{"compound": "Al5Se8 (001) surface", "space_group": "F-43m, #216", "system": "film 5.2 angstroms in thickness", "method": "HSE06", "remark": "doubtful: it includes the strain energy of another functional's geometry", "surface energy σ [J/m2]": 0.06}
{"compound": "Ga9NAs8", "space_group": "P31m, #157", "system": "neutral interstitial As (As_{i}), 36-atom simulation cell, with respect to the elemental phases", "method": "PET-OMat-S (machine-learned potential)", "defect formation energy [eV]": 2.02}
{"compound": "Cs2CoSeSF", "space_group": "P3m1, #156", "method": "DD-r2SCANH+SOC", "calculated band gap Eg [eV]": 2.08}
{"compound": "IrAl2O6", "space_group": "P4_2/mnm, #136", "system": "neutral Al-on-Ir antisite (Al_{Ir}), 36-atom simulation cell, with respect to the elemental phases", "method": "PBEsol", "defect formation energy [eV]": -2.95}
{"compound": "CsRbAuP", "space_group": "Amm2, #38", "system": "neutral vacant Au site (Va_{Au}), 32-atom simulation cell, with respect to the elemental phases", "method": "r²SCAN", "defect formation energy [eV]": 1.91}
{"compound": "CsMgKTe2", "space_group": "C2/m, #12", "method": "EV93", "me* [m_e]": 0.31}
{"compound": "Zr2SnPtSe8", "space_group": "P3m1, #156", "system": "As on the Se site (As_{Se}) (site 3 of 8), 1 in every 32 substituted", "method": "rVV10", "substitution energy [eV]": 1.68}
{"compound": "Ag2GaAlSe4", "space_group": "I-4, #82", "system": "neutral vacant Al site (Va_{Al}), 32-site supercell", "method": "LDA", "calculated max. energy gap near EF [eV]": 0.786, "calculated energy gap between occupied and unoccupied states [eV]": 0.000}
{"compound": "PtCoRh3Ni3", "space_group": "Pmm2, #25", "method": "r²SCAN", "a-axis lattice constant [angstrom]": 2.640, "b-axis lattice constant [angstrom]": 3.651, "c [angstrom]": 10.52, "volumetric mass density [g cm⁻³]": 12.10, "average nearest-neighbor distance ⟨dNN⟩ [angstrom]": 2.547, "mean bond length at the Co site for 12-fold coordination [angstrom]": 2.638}
{"compound": "Mg3La3PdIn2 (10-10) surface", "space_group": "P-62m, #189", "system": "film 6.6 angstroms in thickness", "method": "MACE-MPA-0 (machine-learned potential)", "surface energy σ [J/m2]": 0.80}
{"compound": "LaCrS3 (001) surface", "space_group": "Pnma, #62", "system": "film 6.5 angstroms in thickness", "method": "PBEsol+SOC", "remark": "doubtful: it includes the strain energy of another functional's geometry", "surface energy σ [J/m2]": 0.87}
{"compound": "CoPt2Pd2 (110) surface", "space_group": "I4/mmm, #139", "system": "film 5.7 angstroms in thickness", "method": "HSE06", "electronic DOS in a window of about ±0.2 eV centered on the Fermi energy [states/eV per atom]": 0.393, "degree of spin polarisation around EF [%]": -24.16, "largest single-site spin moment (m_max) [μ_B]": 2.544}
{"compound": "stishovite (silica)", "system": "(100)-oriented surface, film 8.4 angstroms in thickness", "experiment": "SiO2 (phase not stated): electron affinity = 0.9 eV", "method": "revTPSS", "EA [eV]": 3.66}
{"compound": "NiGaSn", "space_group": "F-43m, #216", "system": "Ge on the Ga site (Ge_{Ga}), 1 in every 8 substituted", "method": "PBEsol", "electronic DOS in a window of about ±0.4 eV centered on the Fermi energy [states/eV per atom]": 0.357}
{"compound": "TiPd2", "space_group": "I4/mmm, #139", "system": "Cu on the Ti site (Cu_{Ti}), 1 in every 9 substituted", "method": "r2SCAN+SOC", "electronic DOS in a window of about ±0.4 eV centered on the Fermi energy [states/eV per atom]": 0.585}
{"compound": "L12 Pt3Ag (311) surface", "space_group": "Pm-3m, #221", "system": "film 5.9 angstroms in thickness", "method": "PBEsol", "WF [eV]": 5.18}
{"compound": "BiCrF6", "space_group": "R-3, #148", "method": "r²SCAN", "largest single-site spin moment (m_max) [μ_B]": 2.845}
{"compound": "WRh5 (010) surface", "space_group": "Amm2, #38", "system": "film 6.8 angstroms in thickness", "method": "PBEsol", "electronic DOS in a window of about ±0.2 eV centered on the Fermi energy [states/eV per atom]": 1.383}
{"compound": "Ca2PtNiN", "space_group": "P4/mmm, #123", "system": "neutral Ca-on-Pt antisite (Ca_{Pt}), 30-atom simulation cell, with respect to the elemental phases", "method": "r²SCAN", "defect formation energy [eV]": 2.64}
{"compound": "Zr3InC", "space_group": "C2/m", "system": "(100) surface, 9.7 Å film", "method": "PBEsol", "WF [eV]": 3.76}
{"compound": "Hf3RhCo2Al3", "space_group": "P-62m", "method": "SevenNet-0 (machine-learned potential)", "shear modulus (VRH average) [GPa]": 31.79, "E_VRH [GPa]": 88.65, "single-crystal elastic constant C11 [GPa]": 184.1, "single-crystal elastic constant C12 [GPa]": 127.5, "single-crystal elastic constant C13 [GPa]": 123.0, "single-crystal elastic constant C33 [GPa]": 151.8}
{"compound": "Au3Cu2", "space_group": "Fmmm, #69", "method": "SevenNet-0 (machine-learned potential)", "shear modulus (VRH average) [GPa]": 20.25, "E_VRH [GPa]": 57.97, "Hill-averaged Poisson ratio": 0.431, "speed of sound (longitudinal, polycrystalline) [km s⁻¹]": 3.315, "speed of sound (shear waves, polycrystal) [km s⁻¹]": 1.153, "Debye temperature (elastic) [K]": 156.0}
{"compound": "Mn2AlSi", "space_group": "I4/mmm", "system": "(100) surface, 3.7 Å film", "method": "r²SCAN", "average nearest-neighbor distance ⟨dNN⟩ [angstrom]": 2.532, "extent of the slab's atomic coordinates along the surface normal [angstrom]": 2.498, "minimum interatomic distance [angstrom]": 2.484}
{"compound": "SrCaAg2O4", "space_group": "P-1, #2", "method": "N12-SX", "calculated band gap Eg [eV]": 1.15}
{"compound": "BaPdSn3", "system": "(100) film, about 10 Å thick, with Pt for the outermost Pd", "method": "HSE06", "calculated band gap Eg [eV]": 0.00}
{"compound": "VHf2SeS5", "space_group": "Cm, #8", "method": "r2SCAN+rVV10", "mean bond length at the Se site for 3-fold coordination [angstrom]": 2.617, "mean bond length at the S site for 3-fold coordination [angstrom]": 2.493}
{"compound": "Ag2Al (001) surface", "space_group": "C2/c, #15", "system": "film 9.2 angstroms in thickness", "method": "PBEsol", "surface energy σ [J/m2]": 0.99}
{"compound": "Zr4Cu3 (101) surface", "space_group": "I4/mmm, #139", "system": "film 12.7 angstroms in thickness", "method": "r²SCAN", "WF [eV]": 3.24}
{"compound": "Zn2GeSiN4", "space_group": "I-4, #82", "system": "In on the Ge site (In_{Ge}), 1 in every 4 substituted", "method": "PET-OMat-S (machine-learned potential)", "substitution energy [eV]": 2.17}
{"compound": "RhCu7", "space_group": "Fm-3m, #225", "system": "neutral Rh-on-Cu antisite (Rh_{Cu}) (next to 12 Cu), 32-site supercell", "method": "LDA", "electronic DOS in a window of about ±0.4 eV centered on the Fermi energy [states/eV per atom]": 0.620}
{"compound": "K2ScBiTe4", "space_group": "P2/m, #10", "system": "Pb on the Bi site (Pb_{Bi}), 1 in every 4 substituted", "method": "LDA", "calculated max. energy gap near EF [eV]": 1.272, "calculated energy gap between occupied and unoccupied states [eV]": 0.000}
{"compound": "Ag4Cu3", "space_group": "C2/m", "system": "(001) surface, 22.6 Å film", "method": "HSE06", "WF [eV]": 4.10}